Calculated properties

| Formula | Space group | Case | Method | Remark | Energy of formation [eV] |
|---|---|---|---|---|---|
| MoW$_4$Ta | P2$_1$/m | neutral W-on-Mo antisite defect (W$_{\mathrm{Mo}}$), 24-atom cell, from the pure elements | HSE06 hybrid DFT | doubtful: it includes the strain energy of another functional's geometry | 0.12 |